First-principles data

O interstitial near the amorphous SiO2/amorphous InGaZnO4 interface, in the amorphous InGaZnO4 layer, 6.2 Å away from interface 2, +2 state bound to 1 In + 1 O + 1 Zn, -2 state to 2 Ga + 1 In + 1 Zn by HISS (remark: one site in one model; shallow levels aren't counted; includes a wider rearrangement of the stack; the defect moves or rebonds away from this site; its depth differs with its charge) -> stable charge with the Fermi level at the VBM of amorphous InGaZnO4 2 e, stable charge with the Fermi level at the CBM of amorphous InGaZnO4 -2 e
chlorine transfer from adsorbed CH3Cl to the N-terminated ε-TaN(10-11) surface to form adsorbed CH3 by rev-vdW-DF2 (remark: not checked against measurements) -> reaction energy (each species adsorbed separately) -2.50 eV
first transition state in the aqueous cleavage of the Ge-O bond of Ge(OH)F2-OGe(OH)3 (a cluster model of GeO2) by H2O2 (keeping its O-O bond), 3 further explicit waters, etchant at 1 mol/L, associative path; at this point: Ge-O forms by B3LYP-D4/C-PCM -> Ge-O distance (bond to the leaving group) 1.737 Å, magnitude of the imaginary frequency 109 cm-1, Ge-O distance (forming bond) 2.862 Å, angle between the forming bond and the bond to the leaving group 81 degrees
freestanding HfO2 membrane with (001) faces and 6 cation layers, derived from the monoclinic P21/c polymorph, 2×1 cell, bare, doped with 2 Gd for Hf and 1 O vacancy per 53 Å² cell, dopants in the middle layers by r²SCAN+rVV10 (remark: not checked against measurements; the doped film is only metastable; the k-mesh can miss a band edge; 4f levels left out) -> ionisation energy (face with the higher vacuum level) 7.42 eV, ionisation energy (face with the lower vacuum level) 6.89 eV, electron affinity (face with the higher vacuum level) 3.78 eV, electron affinity (face with the lower vacuum level) 3.25 eV, calculated band gap (counting any surface states) 3.64 eV
Rh(111): BHOC(CF3)(CHC(CF3)(O))* -> BOC(CF3)(CHC(CF3)(O))* + H* by rev-vdW-DF2 -> B-H distance in the transition state (breaking bond) 1.94 Å, magnitude of the transition state's imaginary frequency (rigid slab) 210 cm-1, net Bader charge on the adsorbate in the transition state -0.49 e
gaseous IrFCl2⁻, doublet, anion of: dichlorofluoroiridium by PBE0-D3(BJ)//ωB97X-D3(BJ) -> electronic energy of the quartet relative to the doublet 0.12 eV
single W atom adsorbed on Ag(111) by RPBE (remark: the same calculation in r2SCAN+rVV10 missed its lab check on metal adatoms) -> adsorption energy from the free atom (negative if bound) -1.851 eV
amorphous InGaZnO4 of low density (4.75 g/cm³), In atom (neighbours O at 2.05, 2.06, 2.07 and 2.11 Å; nearest metal Ga at 2.89 Å; 2.97 Å from the defect) at an O vacancy (charge +2; the missing O was bonded to 2 In and 2 Zn; nearest metals Zn at 1.9 Å, Zn at 2.3 Å, In at 2.3 Å, In at 3.0 Å and Zn at 3.3 Å) by LAK on r²SCAN geometries (remark: such values missed their lab check, which had only other elements; a learned potential made the glass; the structure isn't a minimum in HSE06; includes a lasting rearrangement of the glass) -> quadrupole coupling C_Q of ¹¹⁵In 317 MHz, field-gradient asymmetry η 0.84